Computed values

NbSnS2Se2 (space group P-3m1) | LDA | mean atomic volume 20.9 Å^3/atom